Calculated properties

Crystal, Symmetry, Case, Theory, Mean initial-state E_B(Hf 4f7/2) [eV], Span of 4f7/2 core-level energies over all hafnium sites without final-state effects [eV]
Hf3Si, P42/n, element: Hf, "r²SCAN, initial state alone", 13.78, 0.25